DFT results

r2SCAN+rVV10 predicts that a P1̄ Fe₃Al₂Si₃(001)/R3̄m CaGa₂As₂(112̄0) junction has a work of separation W_sep of 2.13 J/m2, a shortest distance across the interface of 2.35 Å and an interface dipole potential of 0.70 eV. r2SCAN+rVV10 gives a P6₃/mmc MoTe₂(0001)/P6₃mc CdS(101̄0) junction a work of separation W_sep of 0.28 J/m2, a shortest distance across the interface of 3.35 Å and an interface dipole potential of -0.50 eV. r2SCAN+rVV10 gives I-42d CdSiAs2(110) on F-43m BeTe(110) an ideal work of separation of 1.20 J/m2, a minimum film–substrate interatomic distance of 2.19 Å and an interface dipole energy of -0.01 eV. r2SCAN+rVV10 gives a F4̄3m ScPdSb(110)/Pnma Sb₂S₃(100) junction a work of separation W_sep of 1.01 J/m2, a shortest distance across the interface of 2.44 Å and an interface dipole potential of -0.48 eV. r2SCAN+rVV10 gives a P4₂/mnm IrO₂(100)/P4̄m2 Si₃Ge(112) [diamond structure (110)] junction (remark: this method failed a lab check: work of separation) a work of separation W_sep of 3.64 J/m2. r2SCAN+rVV10 gives a P6/mmm NdGa₂(101̄1)/F4̄3m BAs(110) junction (remark: this method failed a lab check: work of separation) a work of separation W_sep of 1.60 J/m2. r2SCAN+rVV10 gives a P4/mmm CoPt(001)/P6₃/mmc CrSb(101̄0) junction a work of separation W_sep of 2.83 J/m2, a shortest distance across the interface of 2.58 Å and a V_CPD of 0.28 eV. r2SCAN+rVV10 predicts that a P6₃/mmc Ta₃AlC₂(0001)/I4/mmm NbGa₃(001) junction has a work of separation W_sep of 4.58 J/m2, a shortest distance across the interface of 2.63 Å and a V_CPD of 0.62 eV. r2SCAN+rVV10 gives Pnma YCuS2(100) on Pmc21 InGaN2(010) [wurtzite (10-10)] a work of separation W_sep of 1.41 J/m2, a shortest distance across the interface of 2.28 Å and an interface dipole potential of 1.13 eV. r2SCAN+rVV10 gives a P2₁/m HfTe₃(101̄)/I4̄2d CuGaSe₂(110) junction (remark: this method failed a lab check: work of separation) a work of separation W_sep of 0.51 J/m2. r2SCAN+rVV10 predicts that a Fm3̄m NaBr(100)/F4̄3m GaN(110) junction has a work of separation W_sep of 0.38 J/m2, a shortest distance across the interface of 2.50 Å and an interface dipole potential of -0.56 eV. r2SCAN+rVV10 predicts that a film of Ag(111) on ilmenite-type ZnTiO₃(0001) (remark: this method failed a lab check: a work of adhesion's change between two substrates) has a work of separation W_sep of 0.95 J/m2, a work of adhesion (capped at twice the metal surface energy) of 0.95 J/m2 and a θ_c of 103 degrees. r2SCAN+rVV10 predicts that a F4̄3m GaN(110)/Cmce P(010) junction has a work of separation W_sep of 0.82 J/m2, a shortest distance across the interface of 1.82 Å and an interface dipole potential of -1.29 eV. r2SCAN+rVV10 gives a Pm3̄m LaZn(110)/I4/mmm Cs₂HgO₂(001) junction (remark: this method failed a lab check: work of separation) a work of separation W_sep of 1.40 J/m2. r2SCAN+rVV10 gives a C2/c Pd₅B₂(100)/Pbcn Mo₂C(010) junction a work of separation W_sep of 4.27 J/m2, a shortest distance across the interface of 1.57 Å and a V_CPD of 0.33 eV. r2SCAN+rVV10 gives R3m GeTe(11-20) on P-3m1 CaMg2As2(10-11) a work of separation W_sep of 0.46 J/m2, a shortest distance across the interface of 2.66 Å and an interface dipole potential of 0.69 eV.